Calculated properties

Crystal & System & Theory & Remark & ΔE$_{seg}$ of the lowest-energy segregation site vs. the most stable bulk Cu site (negative = favourable) [eV] \\
\hline
C at the Σ5 (001) twist grain boundary in fcc Cu & 1.56 solute atoms per nm² & PBEsol & the same calculation in r2SCAN missed its lab check & -0.91 \\